Sr3SbBO3 (P63/mmc), O on Sb's site by r2SCAN with HSE06 band edges → zero phonon line (electron capture at charge +1) 1.50 eV, relaxation energy (electron capture at charge +1) 0.69 eV, emission peak if radiative (electron capture at charge +1) 0.80 eV, emission width at 300 K (electron capture at charge +1) 0.48 eV
BaLa2Te4 (Pnma, No. 62), neutral barium vacancy (V_Ba), Ba-rich by r2SCAN+rVV10 → formation energy 6.11 eV